Simulation summary

Ir/Cu(110) (single adatom, 1.5% biaxial compression) by r2SCAN+rVV10 (remark: the adatom is metastable, as it's lower once it enters or rearranges the surface) -> exchange-reaction energy with a surface atom -0.595 eV